Simulation summary

- Sc2Mn3Ge [No. 40]: DFT-r2SCAN ⟨V_Bader⟩(Sc) 12.1 Å^3, ⟨V_Bader⟩(Mn) 17.9 Å^3, ⟨V_Bader⟩(Ge) 22.7 Å^3
- K2CoNpO6 [No. 139]: r2SCAN+U separation of the two highest valence bands in the VBM spin channel 0.02 eV
- MnScSe3 [C2/m]: DFT-r2SCAN electron density-of-states effective mass 1.3 m_0, conduction band effective density of states N_c at 300 K 3.9e+19 per cm³, energy difference from the first conduction band to the next with the same spin 1.27 eV, hole effective mass 0.58 m_0, hole DOS mass m_dh 0.56 m_0, 300 K effective density of valence-band states N_V 1.1e+19 per cm³
- Mg2RhSi3 [P63/mmc]: DFT-r2SCAN closest Rh–Si contact distance 2.36 Å, closest Mg–Si contact distance 2.72 Å, closest Mg–Rh contact distance 2.73 Å
- K2PtCl4F2 [No. 139]: r2SCAN + spin-orbit coupling VB spin splitting 0.00 meV, linear-in-k valence-band spin-splitting parameter 0.00 eV Å, spin splitting Δ_CB 0.00 meV, spin-splitting parameter α of the conduction band 0.00 eV Å
- AgCd2AlO4 [No. 121]: DFT-r2SCAN in-plane (ab) hole effective mass 1.7 m_0, hole effective mass along [001] 19 m_0
- ScNiZn [No. 63]: DFT-r2SCAN Sc 3d partial density of states at the Fermi level per eV per Sc atom 0.79, Ni 3d partial density of states at the Fermi level per eV per Ni atom 0.32, Zn 3d partial density of states at the Fermi level per eV per Zn atom 0.011
- Ag2CdSnBr6 [No. 146]: r2SCAN+rVV10 m_e* (∥ ab) 1.2 m_0, electron effective mass m_e* along the c direction 0.79 m_0